Q: What does r²SCAN give for rhombohedral LiP2Sn2 (space group R-3m)?
A: The net spin moment is 0.00 μB/atom.

Task: estimate the GGA-PBE result for antiperovskite AlLa3N (space group Pm-3m).
Answer: net spin moment 0.00 μB/atom

Task: estimate the r2SCAN+rVV10 result for cinnabar-type HgO.
Answer: net spin moment 0.00 μB/atom

Q: What does r2SCAN+rVV10 give for cubic Cl6NiRb2 (space group Fm-3m)?
A: The net spin moment is 0.00 μB/atom.